AlF-covered Mo(111), 1.2 nm² surface supercell; r²SCAN+rVV10//rev-vdW-DF2 (remark: not checked against measurements; at best metastable in rev-vdW-DF2); average E<sub>ads</sub> at 12.5 adsorbates/nm², negative for exothermic adsorption: -3.53 eV
ferroelectric orthorhombic HfO<sub>2</sub>, vacancy-Ti pair (V<sub>O</sub>–Ti<sub>Hf</sub>), charge-state-specific ground-state geometry; HSE06 (remark: the supercell may bias an open shell's anisotropy; not checked against measurements); change in formation energy per unit tensile biaxial strain in the (001) plane for charge state +1 with the Fermi level at the valence band maximum: -5 meV/%; rate of change of formation energy with axial tensile strain, stress applied along [100] only, charge +1, electron chemical potential at the valence band maximum: -9 meV/%
AlF* + H* → Al* + HF* on the Rh(211) surface; rev-vdW-DF2 (remark: this method puts whole depositions too far uphill); reaction energy E<sub>rxn</sub>, non-interacting separate adsorbates: 1.87 eV
monoclinic (P21/c) Hf0.5Zr0.5O2 with S on 6.25% of the anion sites, fully relaxed, single Hf<sub>16</sub>Zr<sub>16</sub>O<sub>60</sub>S<sub>4</sub> SQS; r²SCAN+rVV10 (remark: not checked against measurements); calculated bandgap energy (counting any defect levels): 2.65 eV
surface reaction SiH<sub>4</sub>(ads) → SiH<sub>3</sub>(ads) + H(ads) on C49-TiSi<sub>2</sub>(021) with Si termination (lattice parameters a < c < b); rev-vdW-DF2 (remark: this method missed its lab check); transition-state energy relative to the adsorbed reactant: 0.08 eV; TS energy vs. gas-phase reactant: -0.14 eV
α-cristobalite SiO2(101) with 4.9 F per nm², etch step (*O)2SiF2 + CH3F(g) → (*O)SiF3 + *OCH3 (CH3F breaking the Si-O back bond; once the site has reacted with 1 HF), 1.63 nm² cell; r²SCAN+rVV10; newly formed Si–F bond distance in the product state: 1.57 Å; newly formed O–C bond distance in the product state: 1.45 Å
amorphous InGaZnO4 of low density (5.53 g/cm³), In atom (neighbours O at 2.12, 2.16, 2.18, 2.22 and 2.33 Å; nearest metal Ga at 2.97 Å; 5.89 Å from the defect) at an O vacancy (charge +1; the missing O was bonded to 1 Ga and 2 Zn; nearest metals Ga at 1.8 Å, Zn at 1.9 Å, Zn at 2.2 Å, Zn at 3.2 Å and Zn at 3.5 Å); HSE06 on r²SCAN geometries (remark: not checked against measurements; a learned potential made the glass; this method's Ga and In couplings were 30 to 70% too small in two measured radicals; the isotropic part lacks core polarization; this form is never the stable one in HSE06); isotropic ¹¹⁵In HFCC: 729 MHz; principal value of A(¹¹⁵In) with the smallest magnitude: 694 MHz; ¹¹⁵In A-tensor principal value (middle by absolute value): 695 MHz; largest-magnitude principal value of the ¹¹⁵In hyperfine tensor: 798 MHz
amorphous Si3N4 with 4.3 NH2 and 4.3 NH per nm², Mo(CO)6 adsorbed on a full inhibitor layer of 2,2,6,6-tetramethyl-3,5-heptanedione (enol) (bound by Hthd + NH2* → C11H19O2* + NH3; 1.7 per nm²), 1.16 nm² cell; r²SCAN+rVV10 (remark: one patch of a glass that a learned potential made; the slab has a lower form); d(O_mol···H_inh), shortest: 2.45 Å; vertical position of the precursor's Mo atom relative to the topmost non-hydrogen atom of the unperturbed layer, positive above: 2.1 Å; Q<sub>Bader</sub>(adsorbate): -0.03 e
clean ruthenium (0001) surface, (diisopropylamino)silane adsorbed on a full inhibitor layer of (dimethylamino)trimethylsilane (bound by SiMe3(NMe2) → SiC5H14N* + ½ H2; 1.9 per nm²), A = 1.57 nm², P = 10 Pa; transition-state theory on optB88-vdW//r²SCAN+rVV10 (remark: not checked against measurements; with estimated vibrations); log10 of the equilibrium fractional coverage of the molecular (non-dissociated) precursor state at 250 °C, ignoring its reactions: -7.8
Si (Fd-3m), ordered alloy with B on 1 of 8 Si sites, neutral Si7B cell of symmetry P-43m, in shear on (111) along [11-2], other stresses relaxed; r²SCAN; relative volume change at 21% shear strain: -1.3 %; relative volume change at 24.5% shear strain: -1.8 %; relative volume change at 28% shear strain: -2.5 %; relative volume change at 31.5% shear strain: -3.2 %; relative volume change at 35% shear strain: -4.1 %; relative volume change at 36.8% shear strain: -4.6 %
amorphous Si<sub>2</sub>N<sub>2</sub>O surface terminated with 1.7 NH<sub>2</sub>, 3.4 OH and 3.4 NH groups per nm², MoO2Cl2 adsorbed on a full inhibitor layer of (dimethylamino)trimethylsilane (bound by SiMe3(NMe2) + H* → SiC3H9* + C2H7N; 2.5 per nm²), A = 1.18 nm², P = 10 Pa; transition-state theory on optB88-vdW//r²SCAN+rVV10 (remark: not checked against measurements; one patch of a glass that a learned potential made; the slab has a lower form; with estimated vibrations); log10 of the equilibrium fractional coverage of the molecular (non-dissociated) precursor state at 400 °C, ignoring its reactions: -9.3
F-43m InP containing 7.3×10²⁰ cm⁻³ of C_P defects (3.7% of P sites), neutral dopants in a periodic supercell, lattice constants fixed at the undoped r2SCAN+rVV10 values, without SOC; HSE06 on r²SCAN geometries (remark: this method missed its lab check); calculated doping-induced change in the separation of the host-like conduction and valence band edges: -0.162 eV
pair of neutral Sc and Kr atoms in vacuum, lowest state found, referenced to the free atoms; scalar-relativistic r²SCAN (remark: not checked against measurements); pair potential V(r) at r = 2 Å: 3.528 eV; pair potential V(r) at r = 2.2 Å: 1.731 eV; pair potential V(r) at r = 2.4 Å: 0.905 eV; pair potential V(r) at r = 2.6 Å: 0.496 eV; pair potential V(r) at r = 2.8 Å: 0.292 eV; pair potential V(r) at r = 3 Å: 0.182 eV
amorphous In-Ga oxide (In:Ga = 1:1), O atom (neighbours Ga at 1.97 Å (which has 5 O), In at 2.13 Å (6 O), In at 2.19 Å (6 O); 2.42 Å from the defect) at interstitial H (charge -1; as H on metal; nearest metals Ga at 1.6 Å, Ga at 2.0 Å, Ga at 2.8 Å, In at 3.2 Å and In at 3.2 Å); r²SCAN (remark: such values missed their lab check; a learned potential made the glass; usually not the lowest form at this charge); NQCC C_Q for ¹⁷O: 3.57 MHz; quadrupole asymmetry parameter η: 0.28
bare Cu(100) substrate, ordered monolayer of the thiol C11H24S (R-SH → RS* + ½ H2, R = undecyl), coverage 5.26 molecules nm⁻², 2 per surface cell; optB88-vdW on rev-vdW-DF2 geometries (remark: not checked against measurements; without the metal adatoms that real thiolates bind); per-molecule reaction energy ΔE<sub>r</sub> (from the uncoated surface and gaseous reactant, ΔE<sub>r</sub> < 0 favorable): -2.63 eV
HfRhSi (Pnma), r2SCAN-relaxed structure, b < a < c; r²SCAN with spin–orbit coupling; areal ballistic conductance for transport normal to the (111) plane: 0.437 ×10¹⁵ S/m²
hydroxylated α-Al<sub>2</sub>O<sub>3</sub>(1-102) (4.1 terminal OH/nm², 4.1 bridging OH/nm²), surface O atom (bonded to 3 Al, and to Hf of the adsorbate; 1.3 Å below the adsorbate-free surface's top heavy atom) beside the adsorbed product of the step O-H* + HfCl4 → O-HfCl3* + HCl, adsorbate coverage of 0.82 per nm²; r²SCAN ΔSCF on r²SCAN+rVV10 geometries (remark: its lab check passed, but had no case like this; the product may have lower forms); O 1s core-level binding energy (CLBE, from the surface's pre-adsorption vacuum level, aligned to one measured peak): 535.97 eV; XPS chemical shift of O 1s from the substrate component: 0.15 eV; O 1s initial-state shift vs. the substrate line: 0.33 eV; final-state contribution to the O 1s core-level shift relative to the substrate peak: -0.18 eV
zinc-blende Ge<sub>0.5</sub>Si<sub>0.5</sub>, Y atom occupying a Si lattice site, ordered supercell, defect charge +1, Y displaced from the lattice site after relaxation, defect density 1e20 cm^-3, excluding scattering by free carriers; HSE06 (partly with r²SCAN force constants) + T-matrix and Boltzmann transport (remark: the same calculation in r2SCAN missed its lab check on dopants that give free carriers; rough, as its electronic state depends on the k-points; the real, disordered material conducts heat much less well); mean phonon scattering rate at 0.5 THz due solely to defect-induced IFC changes: 0.074 ns⁻¹; mean phonon scattering rate at 1 THz due solely to defect-induced IFC changes: 1.4 ns⁻¹; mean phonon scattering rate at 1.5 THz due solely to defect-induced IFC changes: 69 ns⁻¹; mean phonon scattering rate at 2 THz due solely to defect-induced IFC changes: 100 ns⁻¹; mean phonon scattering rate at 3 THz due solely to defect-induced IFC changes: 150 ns⁻¹; mean phonon scattering rate at 4 THz due solely to defect-induced IFC changes: 110 ns⁻¹
O vacancy with added H near the amorphous Al<sub>2</sub>O<sub>3</sub>/amorphous InGaZnO<sub>4</sub> interface, in the amorphous Al<sub>2</sub>O<sub>3</sub>, 5.1 Å away from interface 2; HSE06 (remark: one site in one model; includes a wider rearrangement of the stack; a lower structure may be missing; the passivant doesn't stay bonded at the defect; its depth differs with its charge; not checked against measurements); E<sub>bind</sub> (> 0 if bound) relative to interstitial H 5.2 Å into amorphous Al<sub>2</sub>O<sub>3</sub>, E<sub>F</sub> at VBM (a-InGaZnO<sub>4</sub>): -0.11 eV; E<sub>bind</sub> (> 0 if bound) relative to interstitial H 5.2 Å into amorphous Al<sub>2</sub>O<sub>3</sub>, E<sub>F</sub> at mid-gap (a-InGaZnO<sub>4</sub>): -0.11 eV; binding energy of H relative to interstitial H at 5.2 Å into the amorphous Al<sub>2</sub>O<sub>3</sub>, positive for bound, E<sub>F</sub> at the a-InGaZnO<sub>4</sub> CBM: -0.11 eV
the reaction Co(iPr-dad)2* → Co(CH3CH(CH3)NCHCNCH(CH3)CH3)(iPr-dad)* + H* on Co/Si-terminated CoSi(100) precovered with 20.5 Co per nm², 1.56 nm² cell, iPr-dad: 1,4-diisopropyl-1,4-diazabutadiene; rev-vdW-DF2 (remark: a structure isn't fully relaxed); C-H separation at the saddle point for the dissociating bond: 1.52 Å; imaginary frequency of the transition state (magnitude, rigid slab): 789 cm^-1; transition-state net Bader charge of the adsorbate: -1.01 e; ZPVE correction to the forward barrier height: -0.10 eV
gas-phase reaction Al(NMe2)2(OH) → Al(NMe2)(OH) + NMe2; ωB97M-V//PBE0-D3(BJ) (remark: not checked against measurements); BDE at 298 K: 386.5 kJ/mol; reaction free energy at 298 K and 1 bar: 331 kJ/mol; reaction free energy at 500 K and 1 bar: 292 kJ/mol; reaction free energy at 700 K and 1 bar: 254 kJ/mol
CH2NC adsorbed on Sc/Si-terminated ScSi(010) (axes c < a < b); rev-vdW-DF2 (remark: this method missed its lab check); formation energy relative to CH<sub>4</sub>(g), NH<sub>3</sub>(g) and H<sub>2</sub>(g): 2.89 eV
single Cr atom on suspended 1H-MoS<sub>2</sub> monolayer with a 21.8° 5-7 tilt grain boundary having Mo-Mo bonds; RPBE on r²SCAN+rVV10 geometries (remark: the same calculation in r2SCAN+rVV10 missed its lab check); binding energy at the global-minimum site with respect to the free atom, positive if bound: 2.73 eV; energy at the penetration transition state, referenced to the free atom: -1.99 eV; energy at the most stable site relative to an adatom on the pristine sheet: -1.90 eV; energy change from an adatom on the pristine sheet to the transition state for crossing the sheet: -1.16 eV
a free-standing (100) film of 6 cation layers cut from monoclinic (P21/c) ZrO2, at -3% biaxial strain, bare; r²SCAN+rVV10 (remark: not checked against measurements); average net cation charge from Bader analysis in cation layer 1 from the surface, mean of both surfaces: 2.59 e; average net cation charge from Bader analysis in cation layer 2 from the surface, mean of both surfaces: 2.66 e; average net cation charge from Bader analysis in cation layer 3 from the surface, mean of both surfaces: 2.67 e
ordered Hf<sub>0.5</sub>Zr<sub>0.5</sub>O<sub>2</sub> (Pc), N-Al pair (N<sub>O</sub>–Al<sub>Hf</sub>), ordered alloy, ground-state structure in each charge state; HSE06 (remark: not checked against measurements); relaxation volume at charge +3, Fermi level at the top of the valence band: 2.8 Å^3; relaxation volume at charge +3, Fermi level at the bottom of the conduction band: 8.1 Å^3
Langmuir–Hinshelwood reaction between Si<sub>3</sub>H<sub>8</sub>* and I* giving SiH<sub>3</sub>SiH<sub>2</sub>SiH<sub>2</sub>* and HI* on Si-terminated TiSi(210) (axis convention b < c < a); optB88-vdW//rev-vdW-DF2 (remark: the same calculation in rev-vdW-DF2 missed its lab check; an adsorbate has partly split); ΔE‡ from the separately adsorbed reactants: 1.24 eV
anatase (O<sub>2</sub>Ti), Sn atom occupying a Ti lattice site, charge-state-specific ground-state geometry; HSE06 (remark: the supercell may bias an open shell's anisotropy; not checked against measurements); change in defect formation energy at -1.5% volumetric strain under hydrostatic deformation, charge state +1, Fermi level at the VBM: 163 meV; formation energy at -2% (001) biaxial strain relative to the unstrained crystal, charge state +1, Fermi level at the valence band maximum: 143 meV; formation enthalpy change of the defect in charge state +1 with uniaxial loading along [100] to -1% strain, preferred orientation, Fermi energy at the valence-band edge: -5 meV
a-HfO<sub>2</sub>/a-In<sub>2</sub>O<sub>3</sub> stack, In atom (bonded to 5 O at 2.12 to 2.27 Å; 5.0 Å into the amorphous In2O3 from the interface) in a stack; PBEsol ΔSCF on HSE06 geometries (remark: atoms' shifts narrowly missed their lab check; one small model of the interface); core-level shift (CLS) of In 3d from its mean binding energy at interior sites of the amorphous In<sub>2</sub>O<sub>3</sub>: 0.30 eV; In 3d binding energy shift without final-state screening, measured from the average line inside the amorphous In<sub>2</sub>O<sub>3</sub>: 0.31 eV; final-state contribution to the In 3d core-level shift relative to the mean line inside the amorphous In<sub>2</sub>O<sub>3</sub>: -0.01 eV
O-covered Ir(111) (0.25 ML, fcc sites, 2×2), surface O atom (bonded to Ir, and to Mo of the adsorbate; 0.8 Å above the adsorbate-free surface's top heavy atom) beside intact adsorbed MoO2Cl2, adsorbate coverage of 0.98 per nm²; r²SCAN ΔSCF on r²SCAN+rVV10 geometries (remark: its lab check passed, but had no case like this; a bond of the surface opens); O 1s binding energy (referenced to the Fermi level, calibrated to one measured line): 529.78 eV
an O vacancy near the interface of amorphous SiO2 on amorphous InGaZnO4 (model 2), 5.2 Å into the amorphous InGaZnO4 from interface 1, at a site bonded to 1 Ga + 1 In + 2 Zn; TASK (remark: one site in one model; the glass itself may hold the carrier; a nearby site is lower; a lower state of another sort isn't counted; not converged with the cell's size; a lower structure may be missing; the same calculation in HSE06 missed its lab check); E<sub>t</sub> − E<sub>v</sub> (+2/0), a-InGaZnO<sub>4</sub>: 1.75 eV
HCO(ads) on Si-terminated MoSi<sub>2</sub>(112), tetragonal phase; RPBE//rev-vdW-DF2 (remark: the same calculation in rev-vdW-DF2 missed its lab check); formation energy relative to CH<sub>4</sub>(g), H<sub>2</sub>O(g) and H<sub>2</sub>(g): 1.95 eV
clean tungsten (110) surface, reaction HfCp(NMe2)3 → C11H22HfN3* + H* (by C-H scission; HfCp(NMe2)3 = (cyclopentadienyl)tris(dimethylamido)hafnium) at a full inhibitor layer of acetic acid (bound by AcOH → C2H3O2* + ½ H2; 7.4 per nm²), A = 1.48 nm², P = 10 Pa; transition-state theory on r²SCAN+rVV10 (remark: not checked against measurements; from a constrained structure, not a true saddle; the final products' energy is unknown; the inhibitors move aside, over an unknown barrier; with estimated vibrations); log₁₀ of the net reaction rate per surface site (s⁻¹) at 150 °C, side reactions ignored: -47.4; log₁₀ of the net reaction rate per surface site (s⁻¹) at 250 °C, side reactions ignored: -39.7; log₁₀ of the net reaction rate per surface site (s⁻¹) at 350 °C, side reactions ignored: -34.5